When AlGa₃As₂Sb₂ in P1 is calculated with LDA, the calculated band gap is 0.00 eV.
We ran rev-vdW-DF2 on Sn2CdO3 in P4/nmm (on the lattice of Sn2ZnO3) and found that its density of states within about 0.4 eV of the Fermi level is 0.207 states/eV per atom.
When L10 NiFe in P4/mmm (input structure: Cmmm, No. 65) is calculated with LDA, the density of states within about 0.2 eV of the Fermi level is 0.674 states/eV per atom, the mean Fermi velocity is 4.305 10⁵ m/s, the spin polarisation near the Fermi level is -12.27 %, the largest spin moment on one atom is 2.410 μB and the energy relative to the P4mm structure is -21.35 meV/atom. When Fe0.5Ni0.5 (alloy, Fm-3m) is measured, the ordered moment is 2.6 μB (for Fe, neutron diffraction and magnetometry).
When Si2GeSn in P-4m2 (+2% biaxial strain in the (001) plane) is calculated with revPBE, the lowest optical phonon at the zone centre (negative if imaginary) is 83.08 cm⁻¹.
When Ti₃WCo₈ in R3m is calculated with SevenNet-l3i5 (machine-learned potential), the volume is 12.2 Å³/atom.
We ran rev-vdW-DF2 on Sn₂Ge₂SSe₃ in Pm ([100] axis strained uniaxially by +1.2%) and found that its energy relative to the unstrained cell is 0.183 meV/atom and its uniaxial stress, positive in tension is 0.274 GPa.
We ran PBEsol on LiMg₂Pt in Fm-3m (biaxial ε∥ = +0.5%, (001) plane) and found that its calculated band gap is 0.00 eV.
When IrAg in P-6m2 is calculated with PBE, the density is 15.63 g/cm³, the mean distance to the nearest neighbour is 2.749 Å, the lattice constant a is 2.749 Å, the lattice constant c is 4.872 Å and the mean distance from the Ir site to its 12 nearest neighbours is 2.828 Å.
When Zr₂Al₃C₄ in P6₃/mmc is calculated with vdW-DF-cx, the density of states within about 0.4 eV of the Fermi level is 0.113 states/eV per atom.
We ran r2SCAN+D3(BJ) on Na₆CdI₈ in Fm-3m and found that its Poisson's ratio (Hill average) is 0.249, its longitudinal speed of sound in a polycrystal is 2.693 km/s, its transverse speed of sound in a polycrystal is 1.558 km/s and its elastic Debye temperature is 158.7 K.
When HfV₃N₄ in P4/mmm is calculated with rSCAN, the density of states within about 0.2 eV of the Fermi level is 0.790 states/eV per atom.
When ordered Mg₀.₇₅Zn₀.₂₅O in Cmmm is calculated with PBE+D3(BJ) (remark: without LO-TO splitting), the highest zone-center phonon frequency is 559 cm-1.